Compound, Case, Functional, Remark, Fermi-referenced Ir 4f7/2 XPS binding energy calibrated to a single measured peak [eV], Ir 4f7/2 binding energy shift relative to the substrate peak [eV], Ir 4f7/2 initial-state shift vs. the substrate line [eV], Final-state (screening) contribution to the Ir 4f7/2 binding energy shift from the substrate line [eV]
pristine iridium (111) substrate, "surface Ir atom (bonded to 9 Ir, and to Co of the adsorbate; level with the adsorbate-free surface's top heavy atom; one of 3 alike) beside reacted CoCp(CO)2 (split into C5H5Co (on Ir) and 2 × CO (on Ir)), coverage 0.98 per nm²", r2SCAN ΔSCF on r2SCAN+rVV10 geometries, "its lab check passed, but had no case like this; other products may be lower", 60.45, -0.35, -0.36, 0.01